First-principles data

rhombohedral ordered Ba$_{2}$NBr$_{0.5}$I$_{0.5}$ in R$\bar{3}$m / r2SCAN / electron effective mass 0.57 m_e
hexagonal Cu$_{2}$GaFeO$_{4}$ in P$\bar{6}$m2 / r2SCAN / theoretical band gap 0.51 eV [lab value: CuGa0.5Fe0.5O2 (alloy, delafossite, R-3m): optical gap = 3.4 eV (film, direct)]
rhombohedral RbOsF$_{6}$ in R$\bar{3}$m / LAK (remark: doubtful: it includes the strain energy of another functional's geometry) / formation energy -2.52 eV/atom
SnGe4Si7 in P3m1, -1.5% biaxial strain in the (0001) plane / PET-OMat-S (machine-learned potential) / energy relative to the unstrained cell 5.147 meV/atom / mean in-plane stress, positive in tension -2.479 GPa